Within DFT (r2SCAN), cubic tantalum phosphide (TaP) [Fm$\bar{3}$m] is found to have a polycrystalline longitudinal sound velocity of 5.399 km/s, a transverse wave speed c$_T$ in a polycrystalline solid of 2.922 km/s and a θ$_D$ from elastic constants of 384.8 K. Within DFT (PBE), cubic ordered In$_{0.25}$Ga$_{0.75}$N [Pm$\bar{3}$m] is found to have a polycrystalline longitudinal sound velocity of 6.811 km/s, a transverse wave speed c$_T$ in a polycrystalline solid of 3.974 km/s and a θ$_D$ from elastic constants of 594.7 K. B2 LaMg was studied in DFT (PBE), where its polycrystalline longitudinal sound velocity equals 3.794 km/s, its transverse wave speed c$_T$ in a polycrystalline solid equals 2.194 km/s and its θ$_D$ from elastic constants equals 230.6 K. Within PET-OMat-S+D3(BJ) (machine-learned potential), half-Heusler HfPtGe [F-43m] is found to have a polycrystalline longitudinal sound velocity of 4.396 km/s, a transverse wave speed c$_T$ in a polycrystalline solid of 2.150 km/s and a θ$_D$ from elastic constants of 268.9 K.